Calculated properties

## (101) surface of α-cristobalite SiO$_{2}$ with 4.9 Q³ silanols/nm², band of the antisymmetric Si-O stretch of O bonded to two Si (one mode per cell) at the reacting site before the step O-SiMe3* + AlMe2(OiPr) → O-AlMe(OiPr)* + SiMe4 (earlier: SiMe3(NMe2) binds at O-H and loses NMe2 as HNMe2), lateral cell size 1.6 nm²
r2SCAN+rVV10 results
remark: such values missed their lab check in r2SCAN+rVV10
band position (harmonic approximation): 1085 cm^-1
vibrational wavenumber in the harmonic approximation with hydrogen exchanged for deuterium: 1085 cm^-1

## substitution of C$_{6}$H$_{6}$O for H$_{2}$O in aqueous [TiO(H$_{2}$O)$_{5}$]²⁺ to form [Ti(C$_{6}$H$_{5}$O)(OH)(H$_{2}$O)$_{4}$]²⁺, ligand, in any protonation state: phenolate
ωB97M-V/SMD//B3LYP-D4 with 12 explicit outer waters plus a DLPNO-CCSD(T) correction found without them results
remark: not checked against measurements, and ωB97M-V/SMD's mean absolute error on binding constants is 2.5 log units
log K at 25 °C: -1.7

## amorphous Ga-Zn-O with Ga:Zn = 1:2, O atom (bonded to 1 Ga and 2 Zn; 3.74 Å from the defect) at an O vacancy holding two H (charge +2; as one H on metal and a hydroxyl; the missing O was bonded to 1 Ga and 3 Zn; nearest metals Ga at 1.7 Å, Zn at 2.1 Å, Zn at 2.3 Å, Zn at 2.9 Å and Ga at 3.4 Å)
r2SCAN results
remark: such values missed their lab check; a learned potential made the glass
¹⁷O quadrupole coupling C_Q (eQV_zz/h): 4.55 MHz
EFG asymmetry parameter η: 0.34

## clean (0001) surface of cobalt, C atom (bonded to H, 2 C and Pt) of intact adsorbed Pt(MeCp)Me3, coverage 1.19 × 10¹⁴ cm⁻²
r2SCAN+rVV10 results
remark: at best metastable, as a reacted form is lower
bond distance R(C–H): 1.08 angstrom
shortest C-C bond distance: 1.41 angstrom
largest bond length d(C–C): 1.44 angstrom
bond distance R(C–Pt): 2.32 angstrom
perpendicular height above the outermost heavy atom of the adsorbate-free substrate: 3.0 angstrom

## bulk InAs (F-43m) in which 1.56% of the arsenic sites are occupied by phosphorus (impurity density 2.8×10²⁰ cm⁻³), neutral dopants in a periodic supercell, lattice constants fixed at the undoped r2SCAN+rVV10 values, without SOC
LAK on r2SCAN geometries results
remark: not checked against measurements
valence-band shift ΔE$_{v}$ relative to the undoped crystal, aligned at the host cores: -0.006 eV
VBM spectral weight: 100 %
P share of the VB edge: 0.9 %
energy shift of the bottom of the conduction band on doping, with the cores of the host atoms lined up: -0.001 eV
band-unfolding weight of the CBM state: 100 %
percentage contribution of phosphorus to the conduction band minimum (CBM): 0.8 %

## amorphous In-Ga-O with In:Ga = 1:1, Ga atom (bonded to 6 O; to 5 O without the defect; 3.49 Å from the defect) at interstitial H (charge -1; as a hydroxyl; nearest metals Ga at 2.4 Å, In at 2.7 Å, In at 2.8 Å, Ga at 3.0 Å and Ga at 3.1 Å)
HSE06 on r2SCAN geometries results
remark: such values missed their lab check; a learned potential made the glass; it may ionize in a larger cell; metals trap two of the electrons, and in HSE06 such forms are almost never as stable as charge +1
⁷¹Ga C_Q: -23.9 MHz

## alpha-silicon nitride, Ce at the Si position, substitutional on Wyckoff letter c (multiplicity 6), nitrogen coordination number 4, mean neighbour distance 1.74 Å
HSE06 results
Ce off-site displacement, q = +2: 2.00 angstrom

## Ge(111) whose top-layer Ge atoms each carry one H, etch step (*Ge)GeH2Cl + H(g) → *Ge• + GeH3Cl(g) (H• breaking the last Ge-Ge back bond), lateral cell area of 1.25 nm²
rev-vdW-DF2//r2SCAN+rVV10 results
remark: r2SCAN+rVV10 missed its lab check on barriers; semilocal DFT tends to lower or remove radicals' barriers
ΔE‡ relative to the adsorbed state: 0.01 eV
transition-state energy vs. reactants at infinite separation: -0.04 eV
reverse reaction barrier with the products still adsorbed: 1.32 eV
overall barrier height with desorption, max(E$_{j}$ − E$_{i}$) for state j after state i: 0.26 eV

## InAlP2 (P-4m2) with Zn on 6.25% of the In sites (6.8×10²⁰ cm⁻³), ordered alloy, periodic array of neutral dopants, at the undoped r2SCAN lattice, no spin-orbit coupling
LAK on r2SCAN geometries results
remark: not checked against measurements
energy of the conduction valley at 0.21 of the way from Γ to Z relative to the band edge in the undoped host: 0.137 eV
Δ(E$_{valley}$ − E$_{CBM}$) on doping for the conduction valley at fraction 0.21 from Γ toward Z: -0.012 eV
energy of the R conduction valley above the CBM, undoped host: 0.323 eV
doping-induced change in the separation of the R conduction valley from the CB minimum: -0.017 eV

## titanium nitride (No. 225), ordered Si-for-N substitution (1 per 8 N sites), neutral Ti8N7Si cell of symmetry Fm-3m
r2SCAN results
remark: good to about 1 Å³
volume change per Si atom relative to the pure host: 13.0 Å³

## BPSG oxide with atomic ratios B/Si = 3/14 and P/Si = 2/14 (simulation cell Si$_{28}$B$_{6}$P$_{4}$O$_{75}$), reaction B-O + HBr → B-Br + H-O of one molecule with one B-O bond, one typical site, d(B–O) = 1.35 Å, ∠B–O–Si = 142°, attacked B coordination 3 O, leaving O coordination 1 B + 1 Si
rev-vdW-DF2 on r2SCAN+rVV10 geometries results
remark: the same calculation in r2SCAN+rVV10 missed its lab check on reaction energies; the glass is a bond-switching model
energy of the product minus that of the free molecule plus the empty glass: 0.80 eV

## polar orthorhombic (Pca21) ZrO2 with Ca on 6.25% of the cation sites and compensating vacancies on 3.12% of the O sites, (111) film at 0% biaxial strain, one quasi-random Zr30Ca2O62 cell, single domain, axis 1 the long one and 3 along the polarization as counted from fluorite
r2SCAN results
remark: not checked against measurements; the polar phase is strongly distorted
elastic stiffness coefficient c11 (Voigt notation): 312 GPa
elastic stiffness coefficient c22 (Voigt notation): 399 GPa
elastic stiffness coefficient c33 (Voigt notation): 394 GPa
elastic stiffness coefficient c23 (Voigt notation): 129 GPa
elastic stiffness coefficient c13 (Voigt notation): 101 GPa
elastic stiffness coefficient c12 (Voigt notation): 124 GPa

## gaseous CoH2, name: cobalt dihydride
binary-encounter-Bethe (BEB) theory on G0W0 levels//ωB97X-D3(BJ) results
remark: not checked against measurements
total electron impact ionisation cross-section at 100 eV: 4.69 Å²
total electron impact ionisation cross-section at 200 eV: 3.98 Å²
total electron impact ionisation cross-section at 500 eV: 2.59 Å²
total electron impact ionisation cross-section at 1000 eV: 1.67 Å²

## a-In–Ga–Zn–O with cation ratio In:Ga:Zn = 3:1:1, O atom (bonded to 4 In; 2.76 Å from the defect) at an O vacancy holding one H (charge -1; as H on metal; the missing O was bonded to 4 In; nearest metals In at 2.1 Å, In at 2.1 Å, In at 2.5 Å, In at 2.6 Å and In at 2.8 Å)
r2SCAN results
remark: such values missed their lab check; a learned potential made the glass; it may ionize in a larger cell; metals trap two of the electrons, and in HSE06 such forms are almost never as stable as charge +1
¹⁷O quadrupole coupling C_Q (eQV_zz/h): -2.82 MHz
EFG asymmetry parameter η: 0.70

## gas-phase protolysis Ru(C2H5)Cp(CO)2 + H2O2 → Ru(OOH)Cp(CO)2 + C2H6
transition-state theory with Eckart tunneling on PW6B95-D3(BJ)//ωB97X-D3(BJ) results
remark: the same calculation in ωB97M-V missed its lab check on rates
log10 k$_{HPL}$ at 100 °C (k in cm³/molecule/s): -36.5
log10 k$_{HPL}$ at 200 °C (k in cm³/molecule/s): -31.8
log10 k$_{HPL}$ at 300 °C (k in cm³/molecule/s): -28.7
log10 k$_{HPL}$ at 400 °C (k in cm³/molecule/s): -26.5

## amorphous Ga-Zn-O with Ga:Zn = 1:5, O atom (bonded to 4 Zn; 2.88 Å from the defect) at an O vacancy (charge +2; the missing O was bonded to 1 Ga and 3 Zn; nearest metals Zn at 2.3 Å, Zn at 2.4 Å, Zn at 2.5 Å, Ga at 3.1 Å and Zn at 3.4 Å)
HSE06 on r2SCAN geometries results
remark: such values missed their lab check; a learned potential made the glass; includes a lasting rearrangement of the glass
¹⁷O quadrupole coupling C_Q (eQV_zz/h): -0.89 MHz